Within r2SCAN, rhombohedral Mg₃Ni₂ (R3̄, no. 148) is found to have a ρλ along the worst axis of 16.4 ×10⁻¹⁶ Ω m².
Within r²SCAN+rVV10, BaIrB (P4/nmm) is found to have a ρλ along the worst axis of 102 ×10⁻¹⁶ Ω m².